Calculated properties

MgPb3Se4 (P-43m) by HSE06 hybrid DFT (remark: doubtful) => mean electron effective mass 0.53 m_e
C5FeO5 (C2/c), pressurized to 0.5 GPa by r2SCAN+D3(BJ) => mean electron effective mass 3.71 m_e
C6H3Cl2NO2 (P2_1/m), pressurized to 2 GPa by SOGGA => mean electron effective mass 2.08 m_e
CaPb2SnTe3S (Pm) by HSE06 hybrid DFT => mean electron effective mass 0.30 m_e
LuInO3 (R3c), same cell size and shape as LuBiO3 by r2SCAN meta-GGA => mean electron effective mass 0.29 m_e
PbH3Br (Cmc21) by GLLB-SC => mean electron effective mass 0.47 m_e
LiH3O2 (C2/m), (001) in-plane biaxial strain of -0.75% by rev-vdW-DF2 => mean electron effective mass 0.56 m_e
BaSiV2O8 (P-3m1) by DFT (PBEsol) (remark: doubtful) => mean electron effective mass 2.75 m_e
In2Al5P3As4 (R3m), at 1 GPa by r2SCAN meta-GGA => mean electron effective mass 0.33 m_e
C5H13O3P (P2_1/c) by r2SCAN+D3(BJ) => mean electron effective mass 0.64 m_e
chlorothiazide (C7H6ClN3O4S2) (P1), (001) in-plane biaxial strain of +0.5% by HSE06+D3 (remark: doubtful) => mean electron effective mass 4.70 m_e
tetragonal SrZrO3 (I4/mcm), at 12 GPa by HSE06 hybrid DFT => mean electron effective mass 0.66 m_e
C20H10N2 (P-1), pressurized to 4 GPa by r2SCAN+rVV10 => mean electron effective mass 2.00 m_e
orthorhombic YAlO3, (001) in-plane biaxial strain of +0.5% by DFT (PBEsol) => mean electron effective mass 1.52 m_e
C7H3F2N (P2_1/m), pressurized to 3 GPa by r2SCAN+D3(BJ)-ATM (remark: doubtful) => mean electron effective mass 2.04 m_e
NICl6 (P-42_1m) by PBEsol+D3(BJ) (remark: doubtful) => mean electron effective mass 5.05 m_e
Cu2TiSe2Te (Imm2), (001) in-plane biaxial strain of +3% by r2SCAN meta-GGA (remark: doubtful) => mean electron effective mass 2.42 m_e
palmierite-type Ba3Nb2O8, (0001) in-plane biaxial strain of +1% by DFT (PBEsol) => mean electron effective mass 0.43 m_e
Li2Ti7Nb6O30 (P3) by SCAN+rVV10 (remark: doubtful) => mean electron effective mass 1.97 m_e
LiTaOsSn (F-43m) by r2SCAN meta-GGA => mean electron effective mass 0.42 m_e
C2H3N (P2_1/c), pressurized to 1.5 GPa by r2SCAN+D3(BJ)-ATM => mean electron effective mass 1.70 m_e
Cs2ZnClI3 (Immm), same cell size and shape as Cs2CdClI3 by r2SCAN meta-GGA => mean electron effective mass 0.52 m_e
CsMnBiCl6 (P312) by r2SCAN meta-GGA => mean electron effective mass 1.26 m_e
SrCrO4 (Pnma) by SG4 => mean electron effective mass 3.72 m_e
Li7TaO6 (R3), -0.5% biaxial strain in the (10-10) plane by r2SCAN-L (remark: doubtful) => mean electron effective mass 2.70 m_e
Mg4Zn3O7 (R3m) by DFT (PBEsol) => mean electron effective mass 0.32 m_e
AgBGe4N4 (P-43m) by HSE06 hybrid DFT => mean electron effective mass 0.56 m_e
rhombohedral S (R-3), (0001) in-plane biaxial strain of +2.25% by r2SCAN+D3(BJ) => mean electron effective mass 1.00 m_e
Ag4SiGeS6 (Cm) by DFT-LDA => mean electron effective mass 0.18 m_e
ZnTe (P6422) by DFT (PBEsol) => mean electron effective mass 0.06 m_e; vs measured: ZnTe (cubic, F-43m): electron mass 0.122 m_e
Cs2SnCl2At2 (I4/mmm), pressurized to 0.5 GPa by r2SCAN meta-GGA => mean electron effective mass 0.28 m_e
CB4Cl6O (R3m), [11-20]–[0001] shear strain: +1.5% by HSE06+D3 (remark: doubtful: two programs disagree under rVV10) => mean electron effective mass 2.54 m_e